C9H11NO4S (#4) was studied in r2SCAN+rVV10, where its field gradient Vzz (N) equals -10.2 ×10²¹ V/m², its field gradient's asymmetry (N) equals 0.34, its quadrupole coupling size (N) equals 5.03 MHz, its highest NQR line (N) equals 4.20 MHz, its field gradient Vzz (S) equals 3.63 ×10²¹ V/m² and its field gradient's asymmetry (S) equals 0.10. SrRhOsO6 (strontium rhodium osmium oxide) (#149) was studied in r²SCAN, where its energy above hull equals 13 meV/atom, its cohesive energy equals 5.18 eV/atom, its density equals 6.37 g/cm³ and its formation energy with spin-orbit coupling equals -1.587 eV/atom. Within r2SCAN+U, NiSn2F6 (nickel tin fluoride) (#15) is found to have a mean spins with what they induce (Ni) of 2 μB. Li3CuH4 (lithium copper hydride) (#31) was studied in r²SCAN, where its electron density of states mass equals 0.88 m_e, its effective density of conduction states at 300 K equals 2.1e+19 per cm³, its distance to the next conduction band equals 0.49 eV, its hole mass equals 1.2 m_e, its hole density of states mass equals 1.5 m_e and its effective density of valence states at 300 K equals 4.4e+19 per cm³. Li2Be2O3 (lithium beryllium oxide) (#15) was studied in HSE06, where its calculated least direct gap equals 8.47 eV and its calculated band gap with spin-orbit coupling equals 8.47 eV. Within r²SCAN, Sc2GeAs (Cmcm) is found to have a unscreened plasma energy of free electrons of 2.90 eV, a least unscreened plasma energy over polarisations of 2.28 eV, a lowest plasmon of 16.93 eV, a sunlight absorbed by an opaque piece of 55 %, a daylight through a 10 nm film of 28 % and a width of hyperbolic range of 0.00 eV. Within r²SCAN, intermetallic LaAg3In2 (#65) is found to have a permittivity at 633 nm (ε1) of -8.0 and a permittivity at 633 nm (ε2) of 17. CeS2I2 (#2) was studied in r2SCAN+rVV10, where its effective density of valence states at 300 K equals 3.3e+20 per cm³ and its distance to the next valence band equals 0.26 eV.